Simulation summary

Bi3MgO6 (R-3) by r2SCAN+rVV10 -> total magnetic moment per atom 0.10 μ_B/atom
Co3Ge2 (Pmma) by r2SCAN -> ρ_calc 8.56 g/cm3, energy relative to the most stable decomposition products 46 meV atom⁻¹, cohesive energy 4.43 eV atom⁻¹, Fermi-level density of states 0.53 per eV per atom
ZnCd2Hg2Te5 (C2, no. 5), temperature: 300, mass of: Hg, mass: 112.4 by Boltzmann equation in r2SCAN+rVV10, with Hg's mass set to 112.4 -> average lattice thermal conductivity at room temperature (BTE, r2SCAN) with the atomic mass of one element changed 1.23 W/m-K, lattice thermal conductivity along the most conductive direction at room temperature (BTE, r2SCAN, atomic mass of one element changed) 1.27 W/m-K, κ_lat along the lowest-conductivity axis (T = 300 K, BTE, r²SCAN, mass of one atomic species changed) 1.19 W/m-K, ratio of κ_ph along the most conductive direction to that along the least conductive at room temperature with one element assigned a different mass (Boltzmann transport, r²SCAN meta-GGA) 1.07, κ_lat (avg., isotopically pure, 300 K, r2SCAN-BTE, mass of one element modified) 1.23 W/m-K, r²SCAN BTE mode-averaged phonon linewidth normalized by frequency at room temperature with mass substitution on one element 4.61 %
Hg7Sn (P-6m2) by r2SCAN+rVV10 -> ρ_calc 12.85 g/cm3, cohesive energy 1.04 eV atom⁻¹, Fermi-level density of states 0.26 per eV per atom
La2SiP (C2/m, no. 12), temperature: 300 by Boltzmann equation in r2SCAN -> mean fractional phonon linewidth ⟨Γ/ω⟩ at room temperature from r²SCAN 0.9 %, relative coherence contribution to the lattice thermal conductivity at room temperature (r2SCAN) 0.85 %
Mo2Hf2C3 (R-3m, no. 166) by r2SCAN -> bulk modulus B 264 GPa
Sb4Se3 (Pnma, no. 62) by r2SCAN+D4 -> formation enthalpy -0.13 eV atom⁻¹
LiGeSbSe3 (P3m1, no. 156) by r2SCAN+rVV10 -> average volume per atom 22.8 Å3/atom
stannite-type SnMgCu2S4(001) surface by r2SCAN -> valence band maximum below the vacuum level 5.13 eV
Ca2Si(331) surface (Fm-3m, no. 225) by r2SCAN -> surface energy per unit area 0.71 J m-2
Ba2ZrS4 (I4/mmm) by r2SCAN+rVV10 -> total magnetic moment per atom 0.00 μ_B/atom
ZnBeO2 (Pna21), (320) surface by r2SCAN -> surface energy per unit area 1.28 J m-2